Calculated properties

When an H atom (neighbours In at 1.77 Å (which has 4 O); nearest O at 2.69 and 2.79 Å) at interstitial H (charge -1; as H on metal; nearest metals In at 1.8 Å, In at 2.9 Å, Zn at 3.3 Å, In at 3.4 Å and Zn at 3.5 Å) in amorphous InGaZnO4 of low density (5.24 g/cm³) is calculated with r²SCAN (remark: such values missed their lab check, which had only other elements; a learned potential made the glass; usually not the lowest form at this charge), the ²H quadrupole coupling constant C_Q is 0.050 MHz and the quadrupole asymmetry parameter η is 0.13.